DFT (PBEsol) run on monoclinic V2TaNbO8 (space group #12) (remark: doubtful: it includes the strain energy of another functional's geometry) finished: formation energy = -2.56 eV/atom
RPBE run on Ti2CdN2 (space group P4mm) finished: formation energy = -0.72 eV/atom
revPBE run on SiP2O7 (space group P63/m), started as P63/m (remark: doubtful: it includes the strain energy of another functional's geometry) finished: formation energy = -2.02 eV/atom
PET-OMat-S (machine-learned potential) run on cubic MoHg7 (space group #225) finished: formation energy = 0.34 eV/atom
SevenNet-0 (machine-learned potential) run on rhombohedral Mg2ZrSiO6 (space group #146) finished: formation energy = -2.85 eV/atom
MACE-MPA-0 (machine-learned potential) run on AgCd2CCl (space group P4/mmm) finished: formation energy = 0.29 eV/atom
rVV10 run on monoclinic CrPS4 (space group #12) finished: formation energy = -0.55 eV/atom
DFT (PBE) run on orthorhombic YAl2N3 (space group #71) finished: formation energy = -1.32 eV/atom